| compound | space group | theory | width of the photon-energy range with hyperbolic dispersion [eV] | average interband contribution to Im(ε) in the 800–2500 nm range |
|---|---|---|---|---|
| Fe3B | Cmcm, #63 | r2SCAN | 0.00 | 35 |